First-principles data

[MACE-MPA-0 (machine-learned potential)] InAlPSb (space group Pmm2), +4.5% shear strain between [010] and [100] (remark: without LO-TO splitting): top zone-centre optical mode = 359 cm^-1